r2SCAN+SOC run on tetragonal Fe4PdPt5 in P4/mmm, tetragonal finished: magnetocrystalline anisotropy coefficient = 6.96 MJ/m³, magnetic anisotropy energy (MAE) = 1.5 meV per magnetic atom
r2SCAN+SOC run on hexagonal Ni5Te in P-62m, hexagonal finished: magnetocrystalline anisotropy coefficient = -0.30 MJ/m³, magnetic anisotropy energy (MAE) = -0.044 meV per magnetic atom
r2SCAN+SOC run on rhombohedral Th2Co17 finished: magnetocrystalline anisotropy coefficient = 1.15 MJ/m³, magnetic anisotropy energy (MAE) = 0.10 meV per magnetic atom, magnetocrystalline anisotropy field μ₀H_A = 2.3 T, magnetic hardness parameter = 0.95, upper bound on (BH)_max = 317 kJ/m³; vs experimental value: magnetic anisotropy constant = -0.53 MJ/m³ (298 K)
r2SCAN+SOC run on V4SiAs2 in I4/mcm finished: magnetocrystalline anisotropy coefficient = -0.52 MJ/m³, magnetic anisotropy energy (MAE) = -0.083 meV per magnetic atom
r2SCAN+SOC run on orthorhombic VFeIrPt in Pmmm, orthorhombic finished: magnetocrystalline anisotropy coefficient = 3.55 MJ/m³, magnetic anisotropy energy (MAE) = 0.61 meV per magnetic atom, magnetocrystalline anisotropy field μ₀H_A = 25 T, magnetic hardness parameter = 5.82, upper bound on (BH)_max = 26 kJ/m³
r2SCAN+SOC run on tetragonal V4SbSe8 in I-4m2, tetragonal finished: magnetocrystalline anisotropy coefficient = 0.064 MJ/m³, magnetic anisotropy energy (MAE) = 0.030 meV per magnetic atom, magnetocrystalline anisotropy field μ₀H_A = 0.53 T, magnetic hardness parameter = 0.94, upper bound on (BH)_max = 18 kJ/m³
r2SCAN+SOC run on orthorhombic Ni5Ir3 in Cmmm, orthorhombic finished: magnetocrystalline anisotropy coefficient = 6.08 MJ/m³, magnetic anisotropy energy (MAE) = 1.2 meV per magnetic atom, magnetocrystalline anisotropy field μ₀H_A = 46 T, magnetic hardness parameter = 8.26, upper bound on (BH)_max = 22 kJ/m³
r2SCAN+SOC run on monoclinic LaBi3Cr4O12 in Pm, monoclinic finished: magnetocrystalline anisotropy coefficient = 0.0015 MJ/m³, magnetic anisotropy energy (MAE) = 0.0006 meV per magnetic atom
r2SCAN+SOC run on tetragonal ordered Zr0.2Ti0.8Fe in P4/mmm, tetragonal finished: magnetocrystalline anisotropy coefficient = 0.12 MJ/m³
r2SCAN+SOC run on tetragonal Y2TiGe2 in P4/mbm, tetragonal finished: magnetocrystalline anisotropy coefficient = -0.021 MJ/m³, magnetic anisotropy energy (MAE) = -0.015 meV per magnetic atom
r2SCAN+SOC run on Ni9GaAl2 in P4/mmm finished: magnetocrystalline anisotropy coefficient = -0.0030 MJ/m³
r2SCAN+SOC run on NiPd6Al in Cmmm finished: magnetocrystalline anisotropy coefficient = 0.29 MJ/m³, magnetic anisotropy energy (MAE) = 0.21 meV per magnetic atom
r2SCAN+SOC run on MnNb2S6 in C2/m finished: magnetocrystalline anisotropy coefficient = 0.032 MJ/m³, magnetic anisotropy energy (MAE) = 0.035 meV per magnetic atom
r2SCAN+SOC run on rhombohedral Ti4V9 in R-3m, rhombohedral finished: magnetocrystalline anisotropy coefficient = 0.025 MJ/m³, magnetic anisotropy energy (MAE) = 0.0099 meV per magnetic atom
r2SCAN+SOC run on tetragonal FeNi2Pt in P4/mmm, tetragonal finished: magnetocrystalline anisotropy coefficient = 1.81 MJ/m³, magnetic anisotropy energy (MAE) = 0.18 meV per magnetic atom, magnetocrystalline anisotropy field μ₀H_A = 3.6 T, magnetic hardness parameter = 1.21, upper bound on (BH)_max = 311 kJ/m³
r2SCAN+SOC run on tetragonal Cr3Fe4 in I4/mmm, tetragonal finished: magnetocrystalline anisotropy coefficient = -1.94 MJ/m³, magnetic anisotropy energy (MAE) = -0.15 meV per magnetic atom
r2SCAN+SOC run on orthorhombic Rh3Pt5 in Cmmm, orthorhombic finished: magnetocrystalline anisotropy coefficient = 2.09 MJ/m³, magnetic anisotropy energy (MAE) = 0.51 meV per magnetic atom, magnetocrystalline anisotropy field μ₀H_A = 12 T, magnetic hardness parameter = 3.84, upper bound on (BH)_max = 35 kJ/m³, spin-only magnetisation = 0.42 T
r2SCAN+SOC run on rhombohedral Ca2Ni15Al2 in R-3m, rhombohedral finished: magnetocrystalline anisotropy coefficient = 0.28 MJ/m³, magnetic anisotropy energy (MAE) = 0.028 meV per magnetic atom, magnetocrystalline anisotropy field μ₀H_A = 2.4 T, magnetic hardness parameter = 2.03, upper bound on (BH)_max = 17 kJ/m³
r2SCAN+SOC run on tetragonal ZrCrPt6 in P4/mmm, tetragonal finished: magnetocrystalline anisotropy coefficient = -0.49 MJ/m³, magnetic anisotropy energy (MAE) = -0.38 meV per magnetic atom
r2SCAN+SOC run on tetragonal Hf2FeCo2IrAl2 in P-4m2, tetragonal finished: magnetocrystalline anisotropy coefficient = 0.27 MJ/m³, magnetic anisotropy energy (MAE) = 0.064 meV per magnetic atom
r2SCAN+SOC run on L10 Ni2FeGa in I4/mmm finished: magnetocrystalline anisotropy coefficient = -0.87 MJ/m³, magnetic anisotropy energy (MAE) = -0.085 meV per magnetic atom
r2SCAN+SOC run on Cs3Mo2Cl9 in P63/mmc finished: magnetocrystalline anisotropy coefficient = 0.015 MJ/m³, magnetic anisotropy energy (MAE) = 0.019 meV per magnetic atom
r2SCAN+SOC run on monoclinic MnSc2Se4 in C2/m, monoclinic finished: magnetocrystalline anisotropy coefficient = 0.038 MJ/m³, magnetic anisotropy energy (MAE) = 0.038 meV per magnetic atom
r2SCAN+SOC run on tetragonal MnNi3Ga2 in P4/mmm, tetragonal finished: magnetocrystalline anisotropy coefficient = -0.50 MJ/m³, magnetic anisotropy energy (MAE) = -0.22 meV per magnetic atom